Compound  Symmetry  Case  Method  Result
HfPtSi  F-43m  at 7.5 GPa  DFT (PBEsol)  lowest zone-center optical phonon frequency (negative if imaginary) 198.6 cm-1; orientation-averaged phonon thermal conductivity at 300 K 37.65 W/m·K; orientation-averaged phonon thermal conductivity at 300 K for isotopically pure material 38.92 W/m·K
Rh2PdAl  I4/mmm  -  DFT (r2SCAN)  mean density of states in a window of roughly ±0.2 eV centred on E_F 1.189 states/eV per atom; mean carrier speed at the Fermi energy 2.404 10⁵ m/s; ħω_p (directional average) 4.068 eV; unscreened plasma energy in the basal plane 4.169 eV; ω_p ∥ c 3.857 eV; direction-averaged ρλ 9.334 10⁻¹⁶ Ω m²
In₄N₃Sb  R3m  -  DFT (r2SCAN)  mean density of states in a window of roughly ±0.2 eV centred on E_F 0.178 states/eV per atom
Si₄GeSn₃  Cm  -2% uniaxial strain along [100]  DFT (r2SCAN)  mean atomic volume 25.3 Å³/atom
BaCaBiTaO₆  Cm  -  GW (G₀W₀@HSE06)  computed minimum direct band gap 4.256 eV
Cs2KAl3Bi3H3  R3  -  r2SCAN+D3(BJ)  hole effective mass (harmonic mean over directions) 0.142 m_0; highest Γ-point phonon frequency of the simulation cell 1631 cm-1; mixing energy relative to CsAlBiH and KAlBiH in the P3m1 structure 4.854 meV atom⁻¹
Pt₂Pd₃  I4/mmm  +1% biaxial strain in the (110) plane  LAK  mean density of states in a window of roughly ±0.2 eV centred on E_F 1.810 states/eV per atom
Zr2AgCd  P4/mmm  -  SOGGA  lowest zone-center optical phonon frequency (negative if imaginary) 95.65 cm-1
NaAlSe₂  C2  -2.4% uniaxial strain along [010]  DFT (r2SCAN)  longest Al bond length in the first coordination shell 2.405 Å; ⟨ε_⊥⟩ 0.386 %
Na2AuBr  Fm-3m  -  vdW-DF-cx  mean atomic volume 23.7 Å³/atom
AuCoPd₂As₂  P-4m2  -  PBEsol+SOC  mean density of states in a window of roughly ±0.2 eV centred on E_F 0.639 states/eV per atom; largest local magnetic moment (spin contribution) 1.224 μB; magnitude of the largest atomic orbital magnetic moment 0.042 μB
Ba₃La₄S₉  R3  -  DFT (r2SCAN)  computed bandgap energy 2.81 eV